Simulation summary

CrVO4-type InVO4, [010], [001] shear strain component = +2.25%
functional: DFT (r2SCAN)
energy relative to the unstrained cell: 1.049 meV/atom
shear stress: 1.101 GPa

SnSi3Ge6 in Cm, No. 8, [010], [100] shear strain component = +1.12%
functional: GFN1-xTB (tight binding)
energy relative to the unstrained cell: 0.258 meV/atom
shear stress: 0.304 GPa

ScGa2AlN4 in Cmmm, No. 65, biaxially strained by +3% in the (010) plane, cell otherwise fixed
functional: TPSS
energy relative to the unstrained cell: 23.13 meV/atom
mean in-plane stress, positive in tension: 12.09 GPa

ScInAl2N4 in R3m, No. 160, biaxially strained by +1% in the (0001) plane
functional: PET-OMat-S (machine-learned potential)
energy relative to the unstrained cell: 3.103 meV/atom
mean in-plane stress, positive in tension: 4.768 GPa

wurtzite InN in P63mc, No. 186, +3% strain applied along the [1-100] axis
functional: DFT (PBEsol)
energy relative to the unstrained cell: 6.312 meV/atom
uniaxial stress, positive in tension: 4.663 GPa

CaMgS2 in P4/mmm, No. 123, biaxially strained by +2.4% in the (001) plane
functional: DFT (r2SCAN)
energy relative to the unstrained cell: 10.59 meV/atom
mean in-plane stress, positive in tension: 3.311 GPa

Al5As3Sb2 in Imm2, No. 44, biaxially strained by +1% in the (001) plane
functional: SCAN
energy relative to the unstrained cell: 1.590 meV/atom
mean in-plane stress, positive in tension: 1.019 GPa

Ti2VSi2 in P4/mbm, No. 127, +0.5% strain applied along the [110] axis
functional: MACE-MPA-0 (machine-learned potential)
energy relative to the unstrained cell: 0.271 meV/atom
uniaxial stress, positive in tension: 1.166 GPa

GaAl3AsSb3 in P3m1, +1.2% uniaxial strain along [0001]
functional: PET-OMAD-S (machine-learned potential)
energy relative to the unstrained cell: 1.263 meV/atom
uniaxial stress, positive in tension: 1.225 GPa

InAl4P3As2 in Imm2, No. 44, biaxially strained by -3.6% in the (001) plane
functional: SevenNet-l3i5 (machine-learned potential)
energy relative to the unstrained cell: 19.04 meV/atom
mean in-plane stress, positive in tension: -3.760 GPa

AgBC4N4 in P-43m, No. 215, +2.25% strain applied along the [111] axis
functional: PET-MAD-S 1.6+D3(BJ) (machine-learned potential)
energy relative to the unstrained cell: 0.472 meV/atom
uniaxial stress, positive in tension: 0.319 GPa

BaCu2O2 in I41/amd, No. 141, [001], [100] shear strain component = +6.75%
functional: rigid-ion Morse (force field)
energy relative to the unstrained cell: 3.466 meV/atom
shear stress: 1.039 GPa

AlInN2 in P-4m2, No. 115, +3% strain applied along the [100] axis
functional: PET-OMat-S (machine-learned potential)
energy relative to the unstrained cell: 7.772 meV/atom
uniaxial stress, positive in tension: 6.228 GPa

ZnCd2C3N6 in C2/m, No. 12, biaxially strained by +2% in the (010) plane, cell otherwise fixed
functional: PET-MAD-S 1.6 (machine-learned potential)
energy relative to the unstrained cell: 8.270 meV/atom
mean in-plane stress, positive in tension: 5.143 GPa

KLaS2 in R-3m, No. 166, -1.5% strain applied along the [1-100] axis
functional: SOGGA
energy relative to the unstrained cell: 1.378 meV/atom
uniaxial stress, positive in tension: -1.008 GPa

Ga2Te3 in I41md, No. 109, biaxially strained by -0.75% in the (001) plane
functional: DFT (LDA)
energy relative to the unstrained cell: 0.827 meV/atom
mean in-plane stress, positive in tension: -0.509 GPa

Ba2MgS2Br2 in I4/mmm, No. 139, biaxially strained by +2% in the (100) plane
functional: DFT (PBEsol)
energy relative to the unstrained cell: 5.414 meV/atom
mean in-plane stress, positive in tension: 1.466 GPa

SbS2 in C2/m, +1% biaxial strain in the (001) plane, other dimensions held
functional: PET-MAD-S 1.6+D3(BJ) (machine-learned potential)
energy relative to the unstrained cell: 1.326 meV/atom
mean in-plane stress, positive in tension: 0.904 GPa

InGaPSb in R3m, No. 160, +3.6% strain applied along the [0001] axis
functional: PET-OMat-S (machine-learned potential)
energy relative to the unstrained cell: 9.180 meV/atom
uniaxial stress, positive in tension: 2.857 GPa

K2Li4BiSb in Pmm2, No. 25, -2.25% strain applied along the [001] axis
functional: MACE-MPA-0 (machine-learned potential)
energy relative to the unstrained cell: 0.629 meV/atom
uniaxial stress, positive in tension: -0.316 GPa

CdZnTe2 in R3m, No. 160, [1-100], [0001] shear strain component = +2.25%
functional: bond-order (force field)
energy relative to the unstrained cell: 1.011 meV/atom
shear stress: 0.464 GPa

HfZr2Cu in P4/mmm, No. 123, biaxially strained by +0.8% in the (001) plane
functional: PET-OMat-S (machine-learned potential)
energy relative to the unstrained cell: 1.143 meV/atom
mean in-plane stress, positive in tension: 1.144 GPa

LiYS2 in I41/amd, No. 141, biaxially strained by +0.8% in the (001) plane
functional: mBEEF
energy relative to the unstrained cell: 1.150 meV/atom
mean in-plane stress, positive in tension: 1.183 GPa

In2Ga3As2Sb3 in R3m, No. 160, biaxially strained by -1% in the (10-10) plane
functional: DFT (PBEsol)
energy relative to the unstrained cell: 1.653 meV/atom
mean in-plane stress, positive in tension: -0.995 GPa

LiSr2AgO4 in P4/mmm, No. 123, +1.5% strain applied along the [001] axis
functional: DFT (PBEsol)
energy relative to the unstrained cell: 1.306 meV/atom
uniaxial stress, positive in tension: 2.318 GPa

TeSe2 in C2, No. 5, +1.6% strain applied along the [010] axis
functional: optB86b-vdW
remark: doubtful: it relaxed to a cell whose proportions differ from the given one's by over 8%
energy relative to the unstrained cell: 0.494 meV/atom
uniaxial stress, positive in tension: 0.397 GPa

ZnTiO3 in P-1, No. 2, biaxially strained by +2% in the (001) plane
functional: rigid-ion Morse (force field)
energy relative to the unstrained cell: 4.209 meV/atom
mean in-plane stress, positive in tension: 2.327 GPa

CdZn4Se5 in R3m, No. 160, biaxially strained by -0.75% in the (0001) plane
functional: vdW-DF2
energy relative to the unstrained cell: 1.125 meV/atom
mean in-plane stress, positive in tension: -0.677 GPa

zinc-blende ZnS in F-43m, +2.25% shear strain between [110] and [001]
functional: BLYP+D3(BJ)
energy relative to the unstrained cell: 1.474 meV/atom
shear stress: 1.077 GPa

half-Heusler ZrNiGe, biaxially strained by +3% in the (001) plane, cell otherwise fixed
functional: DFT (LDA)
energy relative to the unstrained cell: 31.11 meV/atom
mean in-plane stress, positive in tension: 9.969 GPa

hexagonal WSi2 in P6222, No. 180, uniaxial [11-20] strain of +1.6%, laterally clamped
functional: N12
energy relative to the unstrained cell: 4.217 meV/atom
uniaxial stress, positive in tension: 6.580 GPa

HgMg3Te4 in Amm2, -1% uniaxial strain along [001]
functional: SevenNet-l3i5+D3(BJ) (machine-learned potential)
energy relative to the unstrained cell: 0.168 meV/atom
uniaxial stress, positive in tension: -0.161 GPa